Simulation summary

Pt2Ni3 (Immm, no. 71) was studied in r2SCAN meta-GGA, where its electronic density of states near the Fermi level (within about 0.2 eV) equals 1.056 states/eV per atom, its near-EF spin polarization equals -67.13 % and its largest atomic spin magnetic moment equals 0.839 μB. CrCo5 (Cmmm, no. 65) (lattice parameters set to CrRh5 values) was studied in r2SCAN meta-GGA, where its electronic density of states near the Fermi level (within about 0.2 eV) equals 0.949 states/eV per atom, its near-EF spin polarization equals -31.87 % and its largest atomic spin magnetic moment equals 3.205 μB. K2AlF6 (P-3m1) (at 5 GPa) was studied in DFT (PBEsol), where its electronic density of states near the Fermi level (within about 0.2 eV) equals 1.356 states/eV per atom. Ru7Al (P-6m2) was studied in DFT-LDA, where its electronic density of states near the Fermi level (within about 0.2 eV) equals 0.789 states/eV per atom.